Formula & System & Method & Remark & ΔE_r averaged over coverage from 0 to this value [eV] & Mean reaction energy between 3.0 nm⁻² and this coverage [eV] \\
\hline
hydroxylated monoclinic ZrO₂(-111), with 4.5 bridging OH per nm², after replacing 4.5 OH per nm² by Cl & reaction OH(surface) + HCl(g) → Cl(surface) + H2O(g), 1.33 nm² supercell & r2SCAN+rVV10 & not checked against measurements & -0.36 & -0.10 \\